HgSbSe in R3̄m, rhombohedral was studied in r²SCAN+D4, where its heat of formation equals -0.03 eV per atom. The (021) surface of Fe7Al in C2/m was studied in r2SCAN meta-GGA, where its surface energy per unit area equals 2.56 J/m².